DFT results

Q: What does DFT (LDA) give for orthorhombic Sn₄Si₃GeO₁₆ (Pmm2)?
A: The average electron effective mass is 0.24 mₑ.

Task: estimate the DFT-PBE result for a two-dimensional structure of Sb₄Te₅S.
Answer: average electron effective mass 0.12 mₑ